DFT results

In-Zn-O in the amorphous phase (In:Zn at. ratio 5:1), O atom (neighbours In at 2.06 Å (which has 5 O), In at 2.09 Å (4 O), In at 2.10 Å (5 O); 2.63 Å from the defect) at interstitial H (charge -1; as H on metal; nearest metals Zn at 1.8 Å, In at 2.0 Å, In at 3.3 Å, In at 3.3 Å and In at 3.4 Å) by LAK ΔSCF on r2SCAN geometries (remark: not checked against measurements; a learned potential made the glass; usually not the lowest form at this charge; without the cell's charged background, about 0.2 eV higher per unit of positive charge) -> O 1s XPS binding energy shift vs. the mean over O atoms in the defect-free film -0.08 eV
gas-phase reaction Pt(CH3)2(CO)2 + N2H4 → Pt(NH2NH)(CH3)(CO)2 + CH4 by transition-state theory with Eckart tunneling on PBE0-D3(BJ)//ωB97X-D3(BJ) (remark: the same calculation in ωB97M-V missed its lab check on rates) -> log10 of the high-pressure-limit rate constant (cm³ molecule⁻¹ s⁻¹) at 100 °C -36.7, log10 of the high-pressure-limit rate constant (cm³ molecule⁻¹ s⁻¹) at 200 °C -32.2, log10 of the high-pressure-limit rate constant (cm³ molecule⁻¹ s⁻¹) at 300 °C -29.1, log10 of the high-pressure-limit rate constant (cm³ molecule⁻¹ s⁻¹) at 400 °C -26.9
oxygen vacancy near the a-Al2O3/a-SiO2 interface, 6.1 Å into the amorphous SiO2 from interface 1, total charge 0, reaction: among the atoms of Si-Si + HF, a step that breaks F-H and forms Si-H and Si-F by HISS (remark: one path at one site in one model; a more direct path may be much lower; may include a change elsewhere in the stack; not checked against measurements) -> transition-state energy relative to the isolated neutral site and gas-phase HF -0.05 eV
Si2N2O (space group Cmc21), B on Si's site next to P on Si's site, charge -1, spin 1/2, about C1 symmetry, nucleus: P with 1 O at 1.65 Å and 3 N at 1.68 to 1.74 Å, part of the defect and with the most spin by DD-PBE0 on HSE06 geometries (remark: this charge is never the stable one) -> Voronoi spin population of the atom 0.419 electrons